Computed values

| Compound | Space group | System | Method | Result |
|---|---|---|---|---|
| copper indium selenide (CuInSe2) | R3m, no. 160 | point defect Ge_{In}, 1/7 substitution | DFT-PBEsol | a-axis length 4.069 Å; c-axis lattice parameter 20.04 Å; mean dopant-site bond length (CN = 4) 2.673 Å; ΔV/V (per-atom volumes) -0.069 % |
| Bi5Pb3SbTe12 | - | 2D sheet | DFT-PBEsol | mh* (harmonic average over directions) 0.252 m_e |
| Sb2Te3 | R-3m, no. 166 | 2D sheet, N = 3 layers | PBE+D3(BJ) | average nearest-neighbour interatomic distance 3.029 Å; z_max − z_min of the atomic positions 27.41 Å; average interlayer spacing 10.02 Å |
| Sc2Ge2Te5 | P-3m1, no. 164 | point defect V_{Ge} (q = 0), periodic cell with 36 atoms | rev-vdW-DF2 | avg. 1NN radial relaxation around the defect (+ outward, − inward) -0.014 Å; displacement d_max of the most displaced host atom 0.294 Å |